First-principles data

We ran GGA-PBEsol on RbTlI2 (10-10) (space group R-3m) (7.2 Å slab) and found that its ionization energy is 4.42 eV.

When Pd2CuIn4 (10-11) (space group R-3m) (10.9 Å slab) is calculated with GGA-PBEsol, the density of states within about 0.2 eV of the Fermi level is 0.385 states/eV per atom.

We ran WC on Ga2Al6N6AsP (space group Cm) (remark: doubtful: it includes the strain energy of another functional's geometry) and found that its formation energy is -0.93 eV per atom.

We ran r2SCAN meta-GGA on Co replacing Cr (Co_Cr) in VCr2Mn3 (space group P4/mmm) (substitution level 1/8) (remark: doubtful: the cells may be in different spin or electronic states, so their differences needn't come from the stated change) and found that its substitution energy is -8.07 eV.

We ran r2SCAN meta-GGA on W3SeO12 (space group R-3) and found that its formation energy is -1.77 eV per atom.

We ran MACE-MPA-0 (machine-learned potential) on Y3NpH8 (space group Pm-3m) (remark: not the ground state) and found that its formation energy is -0.62 eV per atom.

As measured, TiO2 (rutile, P42/mnm) has a mean surface energy of 2.2 J/m² (anhydrous surface). We ran MACE-MPA-0 (machine-learned potential) on ramsdellite-type TiO2 (100) (4.7 Å slab) and found that its surface energy is 0.34 J/m².

We ran MS1 on Ti replacing Y (Ti_Y) (next to 6 Se) in Y4Se3S (space group Pm-3m) (substitution level 1/16) (remark: doubtful: the average over energy may be far from the value at the Fermi level itself, and can even change the other way) and found that its density of states within about 0.4 eV of the Fermi level is 0.509 states/eV per atom.